Crystal	Symmetry	Case	Theory	Remark	E_surf [J m-2]
tetragonal calcium indium oxide (Ca4In2O)	I4_1/amd	(001) surface plane, film 13.7 angstroms in thickness	HSE	doubtful: it includes the strain energy of another functional's geometry	0.78
tetragonal sodium uranium oxide (Na4UO5)	I4/m	(001) surface plane, film 9.2 angstroms in thickness	SevenNet-0 (machine-learned potential)	-	0.40
tetragonal Na2CdSiSe4	I-42m	(100) surface plane, film 11.2 angstroms in thickness	r²SCAN	-	0.22
MgMnZn6	Amm2	(010) surface, 12.4 Å film	r²SCAN	doubtful: it includes the strain energy of another functional's geometry	1.00
rhombohedral calcium mercury bromide (CaHgBr2)	R-3m	(11-20) surface plane, film 6.2 angstroms in thickness	PET-OMat-S (machine-learned potential)	-	0.20
CoPdSi4	R-3m	(11-20) surface, 7.7 Å film	GAM	doubtful: it includes the strain energy of another functional's geometry	1.40
tetragonal intermetallic Pd2InAl	P4/mmm	(110) surface plane, film 17.3 angstroms in thickness	r²SCAN	-	1.09
NbW2Mo4	Fmmm	(100) surface, 4.7 Å film	r²SCAN	-	3.54
rhombohedral lanthanum palladium phosphide (La2Pd6P)	R-3m	(0001) surface plane, film 22.6 angstroms in thickness	MACE-MPA-0 (machine-learned potential)	-	1.00
Ag2BiSbSe4	Imma	(110) surface, 14.3 Å film	SG4	doubtful: it includes the strain energy of another functional's geometry	0.32
Ba4GeBr4	C2/m	(010) surface, 9.5 Å film	r²SCAN	-	0.40
TaIrSi	Pnma	(001) surface, 3.6 Å film	r2SCAN+D3(BJ)	-	3.18
hexagonal calcium palladium aluminum germanide (Ca3PdAl3Ge2)	P-62m	(10-10) surface plane, film 18.0 angstroms in thickness	HSE	doubtful: it includes the strain energy of another functional's geometry	1.09
monoclinic intermetallic Ti4W	P2_1/m	(010) surface plane, film 4.6 angstroms in thickness	rev-vdW-DF2	doubtful: it includes the strain energy of another functional's geometry	2.17
rhombohedral intermetallic Y4AuCu2Zn	R-3m	(10-10) surface plane, film 4.3 angstroms in thickness	PET-OMAD-S (machine-learned potential)	-	1.10
HP-LaPdSn	-	(10-10) surface plane, film 6.6 angstroms in thickness	HSE	doubtful: it includes the strain energy of another functional's geometry	1.13